DFT results

| Formula | Space group | Theory | Remark | net magnetization [Bohr magnetons per atom] |
|---|---|---|---|---|
| Ba10Tb20O39(O2) | Pm, monoclinic | DFT-r2SCAN | 4f moments left out | 0.0 |